DFT results

At the DFT-LDA level, InAlS3 (space group Cm) (-1% uniaxial strain along [010]) (remark: doubtful) shows a m_h* (harmonic average over directions) of 0.754 m_e.